First-principles data

[LDA on r²SCAN+rVV10 geometries] a free-standing (101) film of 5 cation layers cut from tetragonal (P42/nmc) HfO2, indexed on a 3.6 × 3.6 × 5.2 Å cell, at +3% biaxial strain, bare, held to its symmetry (remark: not checked against measurements): bulk energy change from the unstrained monoclinic (P21/c) phase to the parent crystal at the slab's strain = 181.3 meV per cation
[PBEsol on r²SCAN+rVV10 geometries] unsupported (011) nanosheet comprising 8 cationic layers of orthorhombic Pca21-Hf0.5Zr0.5O2, polar axis c, Hf and Zr in alternate planes, at +3% biaxial strain, bare, faces named by its polarization as cut (remark: not checked against measurements): bulk energy change from the unstrained monoclinic (P21/c) phase to the parent crystal at the slab's strain = 122.3 meV per cation
[PBEsol on r²SCAN+rVV10 geometries] unsupported (011) nanosheet comprising 8 cationic layers of orthorhombic Pca21-ZrO2, clean slab at +3% equibiaxial strain, polar axis along [001], surfaces named for the initial (as-cut) polarization direction (remark: not checked against measurements): bulk energy change from the unstrained monoclinic (P21/c) phase to the parent crystal at the slab's strain = 121.8 meV per cation